Relaxed structures from a DFT study of Bi on Co's site at the basal ⟨a⟩ edge dislocation in Co (P63/mmc)

They can include metastable forms and reference structures, such as a clean host or a free molecule. Learned potentials proposed many of the starting structures, and made any amorphous part.

The defect in the dipole's cell (BiCo743, net moment 1231.5 μB), relaxed in RPBE with the first 502 atoms held:
744
Lattice="39.1538 0 0 0.0682 24.4975 2.1788 0 0 8.7151" pbc="T T T"
Co 9.427 5.296 0.511
Co 12.111 5.293 0.528
Co 6.728 5.303 0.561
Co 14.832 5.261 0.603
Co 19.924 0.987 0.742
Co 17.309 1.12 0.718
Co 14.694 1.227 0.691
Co 6.795 1.272 0.68
Co 9.428 1.291 0.673
Co 12.07 1.279 0.676
Co 25.227 4.828 0.71
Co 22.678 4.904 0.705
Co 20.113 5.01 0.694
Co 17.511 5.135 0.667
Co 25.126 0.775 0.777
Co 22.529 0.862 0.76
Co 5.88 9.446 0.857
Co 10.704 9.447 0.927
Co 8.297 9.457 0.914
Co 13.114 9.45 0.887
Co 8.098 3.301 1.234
Co 10.758 3.294 1.22
Co 16.056 3.208 1.316
Co 13.414 3.287 1.257
Co 24.245 15.09 1.342
Co 23.881 2.838 1.432
Co 21.295 2.939 1.408
Co 18.688 3.068 1.37
Co 24.046 6.899 1.417
Co 21.556 6.989 1.432
Co 24.162 10.996 1.392
Co 21.711 11.099 1.433
Co 21.816 15.221 1.413
Co 19.091 7.109 1.463
Co 16.668 7.256 1.538
Co 19.27 11.233 1.478
Co 16.831 11.371 1.524
Co 19.377 15.364 1.459
Co 2.073 15.455 1.482
Co 4.541 15.55 1.504
Co 16.923 15.485 1.489
Co 7.018 15.61 1.521
Co 9.498 15.634 1.53
Co 11.977 15.621 1.527
Co 14.454 15.571 1.511
Co 7.053 11.51 1.598
Co 9.497 11.519 1.625
Co 11.937 11.513 1.614
Co 14.385 11.471 1.573
Co 7.105 7.394 1.748
Co 14.284 7.38 1.679
Co 9.499 7.357 1.81
Co 11.901 7.366 1.789
Co 29.078 17.145 2.542
Co 26.68 17.123 2.584
Co 31.478 17.118 2.581
Co 8.084 5.301 2.708
Co 10.768 5.293 2.689
Co 13.466 5.29 2.739
Co 26.629 12.991 2.748
Co 24.3 17.139 2.715
Co 33.857 17.119 2.71
Co 16.184 5.202 2.819
Co 24.104 8.946 2.848
Co 24.179 13.047 2.793
Co 21.736 13.16 2.842
Co 21.909 17.282 2.842
Co 36.248 17.255 2.838
Co 23.828 0.813 2.948
Co 21.228 0.921 2.93
Co 18.617 1.054 2.909
Co 5.487 1.244 2.867
Co 16.001 1.18 2.883
Co 8.109 1.286 2.854
Co 10.75 1.288 2.852
Co 13.384 1.26 2.861
Co 23.953 4.862 2.887
Co 21.398 4.954 2.88
Co 18.818 5.07 2.862
Co 21.639 9.041 2.872
Co 19.189 9.169 2.905
Co 19.297 13.301 2.887
Co 16.854 13.429 2.932
Co 19.474 17.422 2.902
Co 38.682 17.392 2.898
Co 2 17.507 2.923
Co 17 17.535 2.927
Co 4.494 17.596 2.936
Co 14.507 17.618 2.94
Co 6.996 17.656 2.944
Co 9.501 17.681 2.947
Co 12.005 17.668 2.946
Co 1.774 21.559 2.94
Co 17.234 21.588 2.938
Co 4.356 21.657 2.92
Co 6.929 21.723 2.91
Co 12.077 21.736 2.91
Co 14.652 21.68 2.919
Co 9.502 21.751 2.907
Co 26.424 0.747 2.964
Co 16.754 9.315 2.956
Co 14.325 9.43 3.032
Co 4.591 13.5 2.958
Co 14.402 13.522 2.971
Co 7.047 13.562 2.987
Co 9.499 13.581 2.998
Co 11.949 13.57 2.994
Co 22.46 21.324 3.022
Co 35.703 21.3 3.024
Co 38.328 21.434 2.974
Co 19.834 21.465 2.972
Co 9.501 9.449 3.107
Co 7.091 9.462 3.068
Co 11.908 9.45 3.091
Co 25.101 21.222 3.082
Co 27.752 21.205 3.129
Co 30.413 21.201 3.13
Co 33.064 21.208 3.083
Co 6.774 3.299 3.437
Co 9.428 3.297 3.399
Co 12.088 3.293 3.412
Co 27.871 15.05 3.433
Co 17.375 3.14 3.523
Co 14.736 3.26 3.465
Co 25.459 15.054 3.483
Co 25.169 2.801 3.617
Co 22.59 2.884 3.6
Co 19.995 3.001 3.57
Co 22.799 6.94 3.602
Co 20.319 7.046 3.622
Co 22.936 11.042 3.591
Co 25.389 10.961 3.555
Co 20.49 11.164 3.634
Co 23.031 15.149 3.56
Co 20.598 15.294 3.617
Co 3.142 19.59 3.646
Co 15.861 19.616 3.647
Co 5.689 19.667 3.643
Co 8.231 19.712 3.642
Co 10.772 19.718 3.642
Co 13.314 19.685 3.644
Co 21.213 23.411 3.63
Co 18.601 23.545 3.607
Co 3.012 23.633 3.595
Co 5.606 23.722 3.579
Co 13.402 23.739 3.573
Co 15.998 23.662 3.589
Co 8.2 23.768 3.565
Co 10.802 23.773 3.561
Co 17.873 7.18 3.671
Co 18.051 11.304 3.68
Co 15.61 11.429 3.727
Co 18.152 15.428 3.654
Co 3.305 15.506 3.672
Co 15.69 15.533 3.68
Co 5.779 15.585 3.692
Co 8.258 15.627 3.706
Co 10.738 15.632 3.709
Co 13.216 15.601 3.699
Co 34.491 19.244 3.732
Co 23.664 19.266 3.73
Co 21.01 19.397 3.677
Co 37.147 19.369 3.677
Co 0.583 19.487 3.654
Co 18.421 19.517 3.656
Co 26.449 23.228 3.676
Co 29.087 23.209 3.681
Co 23.829 23.294 3.657
Co 15.473 7.331 3.782
Co 5.828 11.487 3.755
Co 8.277 11.519 3.794
Co 10.717 11.517 3.803
Co 13.16 11.499 3.775
Co 26.388 19.205 3.81
Co 29.078 19.205 3.846
Co 31.767 19.197 3.812
Co 13.095 7.382 3.925
Co 8.299 7.373 3.97
Co 10.701 7.354 3.988
Co 27.876 17.14 4.731
Co 30.28 17.137 4.73
Co 25.489 17.111 4.819
Co 32.668 17.101 4.815
Co 6.728 5.302 4.919
Co 9.427 5.296 4.868
Co 12.111 5.294 4.886
Co 25.404 13.011 4.948
Co 14.694 1.227 5.049
Co 6.795 1.272 5.037
Co 9.428 1.291 5.031
Co 12.07 1.279 5.034
Co 17.511 5.135 5.024
Co 14.831 5.261 4.96
Co 25.342 8.911 5.017
Co 22.87 8.989 5.038
Co 22.956 13.097 4.997
Co 20.517 13.23 5.044
Co 23.109 17.205 4.966
Co 35.048 17.182 4.961
Co 25.126 0.775 5.135
Co 22.529 0.862 5.118
Co 19.924 0.987 5.099
Co 17.309 1.12 5.075
Co 25.227 4.828 5.067
Co 22.678 4.904 5.063
Co 20.113 5.01 5.052
Co 20.412 9.102 5.065
Co 17.97 9.241 5.106
Co 18.077 13.368 5.088
Co 15.628 13.481 5.131
Co 37.459 17.326 5.054
Co 20.697 17.355 5.057
Co 0.76 17.452 5.092
Co 18.241 17.482 5.096
Co 3.245 17.555 5.109
Co 5.744 17.63 5.119
Co 13.257 17.647 5.123
Co 15.755 17.58 5.113
Co 8.248 17.673 5.125
Co 10.753 17.679 5.126
Co 0.477 21.499 5.134
Co 18.531 21.53 5.132
Co 3.067 21.612 5.108
Co 15.941 21.639 5.106
Co 5.642 21.695 5.093
Co 8.215 21.742 5.087
Co 10.789 21.749 5.087
Co 13.364 21.713 5.092
Co 5.88 9.446 5.214
Co 15.539 9.382 5.171
Co 13.114 9.45 5.245
Co 5.819 13.536 5.153
Co 8.274 13.576 5.174
Co 10.724 13.579 5.176
Co 13.175 13.552 5.164
Co 34.384 21.243 5.232
Co 23.78 21.263 5.231
Co 21.144 21.395 5.174
Co 37.018 21.367 5.176
Co 10.704 9.447 5.285
Co 8.297 9.457 5.272
Co 26.425 21.207 5.288
Co 29.083 21.204 5.315
Co 31.741 21.198 5.289
Co 8.099 3.301 5.591
Co 10.759 3.294 5.577
Co 13.414 3.287 5.615
Co 26.667 15.046 5.632
Co 29.075 15.052 5.604
Co 18.688 3.068 5.727
Co 16.056 3.208 5.674
Co 24.162 10.996 5.749
Co 24.245 15.089 5.7
Co 6.902 23.75 5.75
Co 9.5 23.775 5.739
Co 12.103 23.761 5.744
Co 23.881 2.838 5.789
Co 21.295 2.939 5.766
Co 24.046 6.899 5.774
Co 21.556 6.989 5.789
Co 19.091 7.109 5.82
Co 21.711 11.099 5.791
Co 19.27 11.233 5.835
Co 21.816 15.221 5.771
Co 19.377 15.364 5.816
Co 2.073 15.455 5.839
Co 16.923 15.485 5.847
Co 38.447 19.429 5.842
Co 1.865 19.542 5.828
Co 19.71 19.459 5.843
Co 4.416 19.633 5.823
Co 17.138 19.57 5.829
Co 6.96 19.694 5.821
Co 9.501 19.72 5.82
Co 12.043 19.706 5.822
Co 14.587 19.655 5.824
Co 22.522 23.348 5.822
Co 25.137 23.254 5.847
Co 19.906 23.478 5.797
Co 17.298 23.608 5.777
Co 4.309 23.683 5.766
Co 14.7 23.706 5.76
Co 16.668 7.256 5.895
Co 16.831 11.371 5.882
Co 14.385 11.471 5.93
Co 4.541 15.55 5.861
Co 7.018 15.61 5.879
Co 9.498 15.634 5.888
Co 11.977 15.621 5.884
Co 14.454 15.571 5.869
Co 22.325 19.331 5.877
Co 35.831 19.305 5.878
Co 27.766 23.214 5.859
Co 14.284 7.38 6.036
Co 7.053 11.51 5.956
Co 9.497 11.519 5.982
Co 11.937 11.513 5.972
Co 25.026 19.218 5.951
Co 27.737 19.205 6.015
Co 30.42 19.202 6.016
Co 33.129 19.204 5.953
Co 7.105 7.393 6.106
Co 11.901 7.366 6.147
Co 9.498 7.357 6.167
Co 26.68 17.123 6.941
Co 29.078 17.146 6.9
Co 31.477 17.117 6.939
Co 10.768 5.293 7.047
Co 8.084 5.301 7.065
Co 13.467 5.29 7.097
Co 26.629 12.991 7.106
Co 24.3 17.137 7.073
Co 33.857 17.12 7.067
Co 5.487 1.244 7.225
Co 16.001 1.18 7.24
Co 8.109 1.286 7.211
Co 10.75 1.288 7.21
Co 13.385 1.26 7.218
Co 23.953 4.862 7.244
Co 21.398 4.954 7.237
Co 18.818 5.07 7.22
Co 16.184 5.202 7.176
Co 24.104 8.946 7.205
Co 21.639 9.041 7.229
Co 24.179 13.047 7.151
Co 21.736 13.16 7.199
Co 19.297 13.3 7.245
Co 21.909 17.282 7.2
Co 36.248 17.255 7.195
Co 26.424 0.747 7.322
Co 23.828 0.813 7.305
Co 21.228 0.921 7.288
Co 18.617 1.054 7.266
Co 19.189 9.169 7.262
Co 16.754 9.314 7.314
Co 16.854 13.429 7.289
Co 4.591 13.5 7.315
Co 14.402 13.522 7.328
Co 7.047 13.562 7.345
Co 19.474 17.422 7.259
Co 38.682 17.392 7.256
Co 2 17.507 7.28
Co 17.001 17.535 7.285
Co 4.494 17.596 7.293
Co 14.507 17.618 7.297
Co 6.996 17.656 7.302
Co 9.501 17.681 7.305
Co 12.005 17.668 7.304
Co 38.328 21.434 7.332
Co 19.834 21.465 7.33
Co 1.774 21.558 7.298
Co 17.234 21.588 7.296
Co 4.356 21.658 7.278
Co 6.929 21.723 7.268
Co 12.077 21.736 7.267
Co 14.652 21.68 7.276
Co 9.502 21.751 7.265
Co 14.325 9.43 7.389
Co 7.091 9.461 7.426
Co 11.908 9.45 7.449
Co 9.499 13.581 7.356
Co 11.949 13.57 7.351
Co 25.101 21.222 7.439
Co 33.064 21.208 7.441
Co 22.461 21.324 7.38
Co 35.703 21.3 7.382
Co 9.501 9.449 7.464
Co 27.753 21.205 7.486
Co 30.413 21.201 7.487
Co 6.773 3.299 7.794
Co 9.428 3.296 7.756
Co 12.088 3.293 7.769
Co 14.736 3.26 7.823
Co 25.459 15.055 7.841
Co 27.871 15.051 7.79
Co 19.995 3.001 7.927
Co 17.375 3.14 7.881
Co 22.936 11.042 7.948
Co 25.389 10.961 7.912
Co 23.031 15.149 7.917
Co 5.605 23.722 7.937
Co 13.402 23.739 7.93
Co 15.998 23.662 7.947
Co 8.2 23.768 7.922
Co 10.802 23.773 7.919
Co 25.169 2.801 7.975
Co 22.59 2.884 7.958
Co 22.799 6.94 7.959
Co 20.319 7.046 7.98
Co 17.873 7.18 8.028
Co 20.49 11.164 7.992
Co 18.051 11.304 8.037
Co 20.598 15.294 7.975
Co 18.152 15.428 8.011
Co 3.305 15.506 8.03
Co 15.69 15.532 8.037
Co 5.779 15.585 8.049
Co 21.01 19.397 8.035
Co 37.147 19.368 8.035
Co 0.583 19.487 8.012
Co 18.421 19.517 8.013
Co 3.142 19.59 8.003
Co 15.861 19.616 8.005
Co 5.689 19.667 8
Co 8.231 19.712 7.999
Co 10.772 19.718 8
Co 13.314 19.685 8.001
Co 26.449 23.228 8.033
Co 29.087 23.209 8.039
Co 23.829 23.294 8.014
Co 21.214 23.411 7.987
Co 18.601 23.545 7.965
Co 3.012 23.633 7.953
Co 15.473 7.33 8.139
Co 15.61 11.429 8.085
Co 5.828 11.487 8.112
Co 13.16 11.5 8.132
Co 8.258 15.627 8.063
Co 10.738 15.632 8.067
Co 13.216 15.601 8.056
Co 34.491 19.245 8.09
Co 23.664 19.265 8.088
Co 8.276 11.519 8.152
Co 10.717 11.517 8.16
Co 26.389 19.205 8.168
Co 29.079 19.205 8.204
Co 31.768 19.196 8.169
Co 8.298 7.372 8.327
Co 10.701 7.354 8.346
Co 13.095 7.382 8.282
Co 27.876 17.14 9.089
Co 30.281 17.137 9.088
Co 25.489 17.112 9.176
Co 32.668 17.101 9.172
Co 25.404 13.012 9.306
Co 23.109 17.205 9.323
Co 35.048 17.182 9.318
Co 25.342 8.911 9.374
Co 22.87 8.989 9.395
Co 20.412 9.102 9.423
Co 22.956 13.097 9.354
Co 20.517 13.23 9.401
Co 18.077 13.368 9.446
Co 37.459 17.326 9.411
Co 20.697 17.355 9.415
Co 0.76 17.452 9.449
Co 5.642 21.695 9.45
Co 8.215 21.742 9.444
Co 10.789 21.749 9.444
Co 13.364 21.713 9.449
Co 17.97 9.241 9.464
Co 15.539 9.382 9.529
Co 5.819 13.536 9.511
Co 15.628 13.481 9.489
Co 8.274 13.576 9.531
Co 10.724 13.579 9.534
Co 13.175 13.551 9.521
Co 18.241 17.482 9.453
Co 3.245 17.555 9.466
Co 5.744 17.63 9.477
Co 13.257 17.647 9.48
Co 15.755 17.58 9.471
Co 8.248 17.673 9.482
Co 10.753 17.679 9.484
Co 21.144 21.395 9.532
Co 37.018 21.367 9.533
Co 0.477 21.499 9.492
Co 18.531 21.53 9.49
Co 3.066 21.612 9.465
Co 15.941 21.639 9.463
Co 26.425 21.207 9.645
Co 31.741 21.198 9.647
Co 34.384 21.243 9.589
Co 23.78 21.263 9.588
Co 29.083 21.204 9.672
Co 26.667 15.047 9.99
Co 29.075 15.052 9.961
Co 17.298 23.608 10.134
Co 4.309 23.683 10.124
Co 6.902 23.75 10.108
Co 14.7 23.706 10.117
Co 9.5 23.776 10.097
Co 12.103 23.761 10.102
Co 22.325 19.33 10.234
Co 35.831 19.305 10.236
Co 38.447 19.429 10.2
Co 1.865 19.542 10.185
Co 19.71 19.459 10.2
Co 4.416 19.632 10.18
Co 17.138 19.57 10.187
Co 6.96 19.694 10.178
Co 9.501 19.72 10.178
Co 12.043 19.706 10.179
Co 14.587 19.655 10.181
Co 27.766 23.214 10.216
Co 22.522 23.348 10.18
Co 25.137 23.254 10.204
Co 19.906 23.478 10.154
Co 25.026 19.219 10.308
Co 33.129 19.204 10.31
Co 27.738 19.205 10.373
Co 30.42 19.201 10.373
Co 4.02 5.224 0.643
Co 1.574 1.081 0.725
Co 4.184 1.2 0.7
Co 27.761 4.784 0.712
Co 30.297 4.777 0.713
Co 32.838 4.809 0.722
Co 37.966 4.975 0.714
Co 1.392 5.096 0.687
Co 27.721 0.729 0.792
Co 30.322 0.722 0.793
Co 32.917 0.742 0.785
Co 35.516 0.827 0.773
Co 38.122 0.937 0.75
Co 35.4 4.758 0.795
Co 2.823 3.164 1.349
Co 5.456 3.276 1.289
Co 29.024 2.746 1.449
Co 26.453 2.772 1.445
Co 31.595 2.759 1.449
Co 36.776 2.885 1.435
Co 0.208 3.026 1.395
Co 26.538 6.841 1.411
Co 29.03 6.818 1.409
Co 31.519 6.833 1.416
Co 39.07 7.077 1.448
Co 26.612 10.938 1.365
Co 29.059 10.921 1.357
Co 31.508 10.934 1.363
Co 33.957 11.011 1.401
Co 36.437 11.103 1.437
Co 36.336 15.201 1.409
Co 34.161 2.793 1.451
Co 33.987 6.882 1.527
Co 36.622 6.968 1.534
Co 2.347 7.208 1.495
Co 38.879 11.203 1.464
Co 2.164 11.334 1.507
Co 38.777 15.337 1.454
Co 4.736 7.352 1.606
Co 4.605 11.45 1.552
Co 29.068 12.983 2.728
Co 31.509 12.99 2.745
Co 2.697 5.161 2.848
Co 5.37 5.279 2.782
Co 26.575 8.888 2.829
Co 29.05 8.867 2.822
Co 31.529 8.886 2.829
Co 33.962 13.046 2.799
Co 36.409 13.15 2.845
Co 36.816 0.882 2.946
Co 0.271 1.014 2.915
Co 2.879 1.145 2.891
Co 26.493 4.801 2.889
Co 29.028 4.777 2.891
Co 31.567 4.79 2.891
Co 34.111 4.833 2.922
Co 36.685 4.918 2.919
Co 0.098 5.036 2.875
Co 34.009 8.948 2.872
Co 36.497 9.035 2.892
Co 38.955 9.141 2.891
Co 2.243 9.271 2.932
Co 38.851 13.272 2.879
Co 2.141 13.398 2.918
Co 29.021 0.721 2.973
Co 31.62 0.732 2.967
Co 34.218 0.782 2.962
Co 4.67 9.404 2.995
Co 30.276 15.049 3.432
Co 4.138 3.229 3.498
Co 27.837 10.925 3.537
Co 30.284 10.924 3.536
Co 32.687 15.049 3.479
Co 30.31 2.748 3.627
Co 27.739 2.754 3.626
Co 32.879 2.774 3.623
Co 35.465 2.851 3.612
Co 38.064 2.956 3.589
Co 1.513 3.095 3.552
Co 27.784 6.825 3.587
Co 30.279 6.821 3.588
Co 25.29 6.866 3.592
Co 32.775 6.856 3.6
Co 35.309 6.923 3.613
Co 37.83 7.021 3.617
Co 1.131 7.14 3.642
Co 32.735 10.965 3.554
Co 35.2 11.037 3.588
Co 37.658 11.149 3.625
Co 35.119 15.135 3.554
Co 37.555 15.27 3.611
Co 0.846 15.397 3.648
Co 36.957 23.377 3.637
Co 0.415 23.505 3.615
Co 3.546 7.281 3.719
Co 0.945 11.269 3.663
Co 3.383 11.397 3.708
Co 31.721 23.212 3.679
Co 34.341 23.269 3.662
Co 5.923 7.397 3.86
Co 27.848 12.984 4.912
Co 30.285 12.983 4.909
Co 32.729 13.015 4.946
Co 1.396 5.097 5.043
Co 4.021 5.225 4.999
Co 27.811 8.873 5.002
Co 30.284 8.874 5.002
Co 32.755 8.917 5.013
Co 35.254 8.982 5.043
Co 35.185 13.096 4.996
Co 37.633 13.213 5.039
Co 27.72 0.728 5.148
Co 30.319 0.722 5.149
Co 32.912 0.746 5.14
Co 35.517 0.822 5.129
Co 38.128 0.942 5.106
Co 1.577 1.082 5.081
Co 4.185 1.2 5.057
Co 27.759 4.783 5.068
Co 30.292 4.776 5.069
Co 32.821 4.802 5.067
Co 35.396 4.875 5.082
Co 37.984 4.971 5.057
Co 37.739 9.09 5.054
Co 1.028 9.206 5.089
Co 3.458 9.342 5.138
Co 0.92 13.335 5.077
Co 3.366 13.454 5.117
Co 5.456 3.276 5.647
Co 31.479 15.044 5.63
Co 2.824 3.163 5.705
Co 33.985 6.884 5.683
Co 36.627 6.97 5.69
Co 26.612 10.939 5.722
Co 29.059 10.923 5.714
Co 31.507 10.942 5.722
Co 33.965 11.011 5.735
Co 33.902 15.079 5.694
Co 29.023 2.744 5.807
Co 26.453 2.771 5.802
Co 31.594 2.752 5.807
Co 34.17 2.79 5.779
Co 36.767 2.884 5.763
Co 0.21 3.022 5.753
Co 26.536 6.841 5.768
Co 29.027 6.818 5.765
Co 31.51 6.833 5.765
Co 39.076 7.077 5.802
Co 36.43 11.104 5.773
Co 38.88 11.21 5.824
Co 36.335 15.2 5.765
Co 38.776 15.336 5.81
Co 33.033 23.234 5.849
Co 35.649 23.316 5.826
Co 38.264 23.441 5.802
Co 1.716 23.571 5.783
Co 2.349 7.209 5.851
Co 2.165 11.336 5.864
Co 4.605 11.45 5.91
Co 30.406 23.207 5.86
Co 4.737 7.353 5.962
Co 5.37 5.281 7.14
Co 29.067 12.984 7.085
Co 31.505 12.996 7.101
Co 33.958 13.049 7.148
Co 2.881 1.144 7.248
Co 34.049 4.712 7.223
Co 26.491 4.801 7.246
Co 29.021 4.774 7.249
Co 31.546 4.779 7.249
Co 36.756 4.809 7.219
Co 0.119 5.03 7.234
Co 2.702 5.16 7.206
Co 26.574 8.888 7.187
Co 29.044 8.868 7.18
Co 31.511 8.893 7.187
Co 33.961 9.061 7.175
Co 36.536 9.151 7.202
Co 36.411 13.151 7.197
Co 38.853 13.276 7.236
Co 29.019 0.72 7.33
Co 31.614 0.724 7.322
Co 34.213 0.78 7.312
Co 36.823 0.88 7.295
Co 0.278 1.006 7.27
Co 38.971 9.148 7.253
Co 2.25 9.274 7.29
Co 2.142 13.399 7.275
Co 4.672 9.406 7.353
Co 32.688 15.049 7.838
Co 30.275 15.051 7.79
Co 1.518 3.09 7.911
Co 4.139 3.229 7.856
Co 27.775 6.824 7.946
Co 30.263 6.82 7.945
Co 25.288 6.865 7.949
Co 27.835 10.926 7.895
Co 30.278 10.928 7.895
Co 32.723 10.98 7.917
Co 35.195 11.062 7.947
Co 35.119 15.134 7.913
Co 30.305 2.741 7.987
Co 27.737 2.753 7.984
Co 32.867 2.757 7.989
Co 35.469 2.832 7.967
Co 38.079 2.942 7.953
Co 32.67 6.851 7.952
Bi 35.305 6.911 7.965
Co 37.931 7.019 7.974
Co 1.15 7.14 8.001
Co 37.664 11.161 7.987
Co 0.949 11.272 8.022
Co 37.555 15.269 7.97
Co 0.847 15.399 8.006
Co 31.722 23.212 8.035
Co 34.341 23.268 8.018
Co 36.958 23.376 7.993
Co 0.415 23.505 7.971
Co 3.556 7.28 8.078
Co 3.385 11.398 8.066
Co 5.925 7.399 8.218
Co 27.849 12.984 9.27
Co 30.288 12.983 9.269
Co 32.735 13.018 9.305
Co 27.813 8.873 9.361
Co 30.289 8.872 9.36
Co 32.771 8.909 9.379
Co 37.728 9.081 9.422
Co 1.025 9.205 9.446
Co 35.187 13.095 9.359
Co 37.63 13.217 9.399
Co 0.918 13.336 9.435
Co 35.253 9.104 9.462
Co 3.457 9.341 9.496
Co 3.365 13.454 9.475
Co 31.479 15.045 9.988
Co 33.902 15.079 10.054
Co 1.717 23.57 10.142
Co 30.405 23.204 10.219
Co 33.033 23.233 10.208
Co 35.649 23.319 10.185
Co 38.265 23.44 10.161
